{"formula": "gamma-GaSe", "sg": "R3m", "case": "-0.8% uniaxial strain along [11-20]", "xc": "HSE06+D3", "avg. transverse strain ε_T [%]": 0.234}
{"formula": "monoclinic KCsH2S2", "sg": "Pm", "case": "under biaxial strain of -1% in the (100) plane", "xc": "r2SCAN", "lowest optical-branch frequency at the BZ center (negative for an imaginary mode) [cm-1]": 26.78, "mean high-frequency relative permittivity": 2.701, "orientationally averaged refractive index in the long-wavelength limit": 1.643}
{"formula": "orthorhombic Ca2SrSSe2", "sg": "Immm", "xc": "r2SCAN", "unit cell dimension a [angstrom]": 4.220, "b lattice parameter [angstrom]": 5.973, "lattice parameter c [angstrom]": 12.67, "crystal density [g cm⁻³]": 3.719, "mean distance to the closest neighbouring atom [angstrom]": 2.952, "smallest first-neighbour distance of sulfur [angstrom]": 2.933}
{"formula": "zinc-blende SiGe", "case": "ε_biax = +2% in the (110) plane, all other strains zero", "xc": "GLLB-SC", "calculated band gap [eV]": 0.85, "experiment": "Si0.5Ge0.5 (alloy, amorphous): optical gap 1.43 eV (film, hydrogenated a-Si,Ge:H, about 50 at.% Ge, magnetron sputtered, Tauc plot)"}
{"formula": "VRhZn", "sg": "P4/nmm", "xc": "r2SCAN+D3(BJ)-ATM", "average volume per atom [Å³/atom]": 13.3}
{"formula": "cubic RuMoNbZr", "sg": "F-43m", "xc": "SCAN", "electronic density of states near the Fermi level (within about 0.2 eV) [states/eV per atom]": 0.783, "⟨v_F⟩ [10⁵ m/s]": 4.363}
{"formula": "tetragonal AlGaSc2N4", "sg": "I-4", "case": "ε_biax = +2.4% in the (001) plane, all other strains zero", "xc": "MACE-MPA-0 (machine-learned potential)", "strain energy [meV per atom]": 12.22, "average in-plane stress (tensile positive) [GPa]": 5.949}
{"formula": "Heusler HfCu2Al", "sg": "Fm-3m", "xc": "LDA", "enthalpy of formation [eV per atom]": -0.37}